DFT (r2SCAN) gives a nearest-neighbor C(N)–C(Si) pair in β-silicon nitride (net charge -1, at the N lattice position having 3 Si atoms 1.73 to 1.74 Å away) (remark: such values missed their lab check) a ΔEB(N 1s) relative to the perfect crystal (initial state, mean of 2 atoms 1.9 Å from the defect centre) of 0.40 eV, an initial-state N 1s core-level shift ΔEB with respect to the perfect crystal for the atom at 2.6 Å from the defect centre of -2.91 eV, a ΔEB(N 1s) relative to the perfect crystal (initial state, mean of 2 atoms 3.1 Å from the defect centre) of -0.54 eV, a ΔEB(N 1s) relative to the perfect crystal (initial state, mean of 2 atoms 3.3 Å from the defect centre) of -0.49 eV, an initial-state N 1s core-level shift ΔEB with respect to the perfect crystal for the atom at 3.5 Å from the defect centre of -0.46 eV and an initial-state N 1s core-level shift ΔEB with respect to the perfect crystal for the atom at 4.1 Å from the defect centre of -0.75 eV.